Simulation summary

| compound | space group | theory | E_mix (ref. GaP and GaAs, both F-43m) [meV per atom] |
|---|---|---|---|
| Ga4AsP3 | P-43m, No. 215 | WC | 5.434 |
| CuAu-ordered Ga2AsP | P-4m2 | GFN1-xTB (tight binding) | -20.49 |
| Ga4As3P | P-43m, No. 215 | DFT (LDA) | 5.671 |